rev-vdW-DF2 run on reaction Ru(Me-amd)2(CO)* → Ru(Me-amd)2* + CO* on Al/Ru-terminated RuAl(110), Me-amd: N,N'-dimethylacetamidinate (remark: the saddle has no imaginary mode on a rigid slab; the barrier may be too low, as DFT didn't follow the whole path) finished: Ru-C separation at the saddle point for the dissociating bond = 2.43 angstrom, net Bader charge of the adsorbate at the transition state = -1.33 e, ZPE correction to the forward barrier = -0.01 eV